Calculated properties

| Compound | Theory | Remark | Thermodynamic threshold energy at 0 K [eV] |
|---|---|---|---|
| gas-phase dissociative ionization e⁻ + HfCl2(OMe) → HfCl(OMe)⁺ + Cl + 2 e⁻ | PBE0-D3(BJ)//ωB97X-D3(BJ) | not checked against measurements | 11.91 |